Computed values

DFT (r2SCAN) run on TiBe4N4 in C2/c finished: total magnetic moment per atom = 0.00 μB/atom
DFT (r2SCAN) run on Mo2MgLiN4 in P-3m1 finished: total magnetic moment per atom = 0.00 μB/atom
DFT (r2SCAN) run on CoNi3O6 in Ia-3 finished: heat of formation = -1.10 eV/atom
DFT (r2SCAN) run on Hg2V9B16 in R-3m finished: mean surface energy of the equilibrium morphology = 1.26 J m⁻², Wulff area fraction of the main facet family = 69 %, flatness of the Wulff construction = 4.82, elongation of the Wulff shape = 1, sphericity of the Wulff shape = 0.63, formation energy of a 5-nanometer particle = -0.548 eV/atom
DFT (r2SCAN) run on Ni2TaLaSi2 in P63/mmc finished: B0 = 136 GPa
r²SCAN+rVV10 run on technetium tribromide (TcBr3) in Pmmn finished: theoretical bandgap = 0.47 eV
r²SCAN+rVV10 run on TiTlLi3Se4 in Pnma finished: total magnetic moment per atom = 0.00 μB/atom
r²SCAN+rVV10 run on vanadium dioxide chloride (VO2Cl) in P4/n finished: calculated density = 2.80 g/cm^3, atomization energy per atom = 5.11 eV/atom [experimental value: VO2Cl (phase not stated): density 2.29 g/cm³ (293 K, pycnometry)]
DFT (r2SCAN) run on LaFe3Pt2 in P6/mmm, (21-30) surface finished: surface formation energy = 1.52 J m⁻²
DFT (r2SCAN) run on LiNi2O4 in Fd-3m finished: calculated density = 4.87 g/cm^3, ΔE vs. competing phases = 20 meV/atom, atomization energy per atom = 4.50 eV/atom, Fermi-level density of states = 0.47 per eV per atom
DFT-LDA run on ThCu4Zn in F-43m finished: heat of formation = -0.16 eV/atom
r²SCAN+rVV10 run on BeMgSi2N4 (010) surface in Pc finished: surface formation energy = 2.48 J m⁻²
DFT (r2SCAN) run on Mg15GaTe16 in C2/m finished: shear modulus of elasticity = 12 GPa, elastic modulus = 32 GPa
r²SCAN+rVV10 run on In3CuP2Te2 (001) surface in P-4m2 (remark: may be polar) finished: surface formation energy = 1.03 J m⁻²
DFT (r2SCAN) run on La23RuO48 (10-1) surface in Pm (remark: perhaps lowered by a distortion) finished: surface formation energy = 0.73 J m⁻²
DFT (r2SCAN) run on BeCuTe2 (100) surface in P-4m2 finished: DFT-r2SCAN adsorption energy of atomic hydrogen = 0.01 eV, CO adsorption energy (r2SCAN) = -0.82 eV, E_ads(H) − E_ads(CO) (r²SCAN) = 0.83 eV
DFT (r2SCAN) run on Mo2Ti6N7 in P4/mmm finished: cell volume per atom = 10.0 Å³/atom
DFT (r2SCAN) run on Be2Cu2Ni in P4/mbm finished: shear modulus of elasticity = 83 GPa, elastic modulus = 213 GPa
r²SCAN+rVV10 run on Al12Cd4BaTeSe8S12 in Fmm2 finished: total magnetic moment per atom = 0.00 μB/atom
DFT (r2SCAN) run on MoZrSe in P4/nmm finished: shear modulus of elasticity = 43 GPa, elastic modulus = 105 GPa
DFT (r2SCAN) run on ZrZnAs2 in Pmmn, (001) surface finished: workfunction = 4.60 eV
r²SCAN (on a learned potential's structures, which DFT didn't relax again where its forces were small, with any size correction from that potential's own relaxations) run on CeThO4 in Fd-3m, ion: Cu, by: interstitial, directions: 1 (remark: here with no correction for the supercell's size) finished: Em (Cu_i, lowest-barrier path) = 2.52 eV
DFT (r2SCAN) run on PdO in Fm-3m finished: maximum local magnetic moment = 0.98 μB, magnetization = 0.00 T, energy of the lowest non-ferromagnetic order relative to the ferromagnetic state = -153 meV per magnetic atom
DFT (r2SCAN) run on Sc8B8N3Cl in P3m1 finished: shear modulus of elasticity = 149 GPa, elastic modulus = 346 GPa